Simulation summary

| Formula | Symmetry | Theory | Highest longitudinal-optic (LO) polar mode frequency [cm^-1] |
|---|---|---|---|
| Pb2TeO5 | C2/c | r2SCAN | 706 |
| SrBi6O4(PO4)4 | P-1 | r2SCAN | 1116 |